First-principles data

crystal; case; functional; remark; log₁₀ of uptake rate on oxidized Ru over SiO₂ (lower limit, 250 °C); log₁₀ of uptake rate on oxidized Ru over SiO₂ (lower limit, 350 °C); upper end of the estimated range of log10 of the oxidized Ru to SiO₂ uptake rate ratio at 250 °C; upper end of the estimated range of log10 of the oxidized Ru to SiO₂ uptake rate ratio at 350 °C
disordered RuO2 layer on Ru(0001), with 3.8 OH per nm² (a model of ruthenium's native oxide) versus amorphous SiO2 with 4.1 OH per nm²; initial uptake of tricarbonyl(trimethylenemethane)ruthenium with no inhibitor, precursor partial pressure 10 Pa; transition-state theory on r²SCAN+rVV10 (no better than guessing on published processes); "this method missed its lab check on sticking probabilities; first steps on ideal surfaces, not a film's selectivity; one patch of a glass that a learned potential made; the limits are for a further step that takes 1 s or no time; the reference surface relaxed to a lower form; the slab has a lower form; this approach missed its lab check on selectivity; uptake on oxidised Ru may be too low"; 1.2; -1.0; 4.0; 5.4